Calculated properties

Task: estimate the PET-OMat-S (machine-learned potential) result for Ge5 Si6 Sn1 in P3m1.
Answer: B0 68 GPa

Task: estimate the MEAM (force field) result for Ni3 Pd2 in Immm.
Answer: B0 186 GPa

Task: estimate the PBEsol result for ordered In₀.₅Al₀.₅Sb in I-42d.
Answer: B0 48 GPa

Q: What does PBEsol give for Al1 As2 In4 Sb3 in Cm?
A: The B0 is 49 GPa.

Task: estimate the r²SCAN result for bcc elemental antimony.
Answer: B0 65 GPa
In the lab, Sb (R-3m) shows a bulk modulus of 38.3 GPa (measurement temperature between 1 and 300 K).

Task: estimate the PET-OMat-S (machine-learned potential) result for Co1 Fe2 Ni2 Pt3 in Fmm2.
Answer: B0 184 GPa

Q: What does MACE-MPA-0 (machine-learned potential) give for Au2 Ni1 Pd2 Pt3 in Fmm2?
A: The B0 is 174 GPa.

Q: What does PBEsol give for TaNbC2 in P4/mmm?
A: The B0 is 333 GPa.

Task: estimate the EAM (force field) result for Ag3 Al4 in R3m (remark: doubtful: it relaxed to a cell whose proportions differ from the given one's by over 8%).
Answer: B0 97 GPa

Task: estimate the SevenNet-0 (machine-learned potential) result for Fe2 Pd3 Pt3 in P4mm.
Answer: B0 188 GPa

Task: estimate the PET-OMAD-S (machine-learned potential) result for Ga1 In1 S1 Te1 in Pmn2₁.
Answer: B0 29 GPa

Q: What does PET-OMat-S (machine-learned potential) give for C1 Ge1 Sn2 in R3m?
A: The B0 is 62 GPa.

Q: What does MACE-MPA-0 (machine-learned potential) give for Co1 Ge1 Ni1 Si1 in P2₁?
A: The B0 is 184 GPa.

Task: estimate the SevenNet-l3i5 (machine-learned potential) result for C1 N1 Ti1 W1 in P3m1.
Answer: B0 379 GPa

Task: estimate the r²SCAN result for Cs2 F2 Ga1 H4 Li1 in C2/m.
Answer: B0 23 GPa

Task: estimate the rigid-ion Morse (force field) result for Li2ZnGeO4 in C2/m.
Answer: B0 146 GPa